Simulation summary

With PET-OMat-S (machine-learned potential), we obtain for tetragonal perovskite PTO (+2% biaxial strain parallel to (110), zero out-of-plane strain) (remark: doubtful: it relaxed to a cell whose proportions differ from the given one's by over 8%) an elastic strain energy of 5.748 meV per atom and an average of the two in-plane principal stresses (tension taken as positive) of 3.095 GPa. Calculations on Sr2TaHfO6 (space group P4/mmm) (at 5 GPa) with LDA yield a calculated energy gap of 0.0 eV.